Simulation summary

We ran r2SCAN molecular dynamics on one impact of a neutral 15 eV He atom on pristine W(100) (incidence along the surface normal, impact parameter 0.55 Å with respect to first-layer W and 1.49 Å with respect to W at 1.5 Å depth, surface temperature 0 K, depth counted downward from the top host atom) (remark: one trajectory, not a mean) and found that its depth of the projectile (at 0.5 fs) is -3.47 Å, its depth of the projectile (at 2.9 fs) is -2.82 Å, its depth of the projectile (at 5.3 fs) is -2.17 Å, its depth of the projectile (at 7.8 fs) is -1.52 Å, its depth of the projectile (at 11 fs) is -0.92 Å and its depth of the projectile (at 11.5 fs) is -0.92 Å.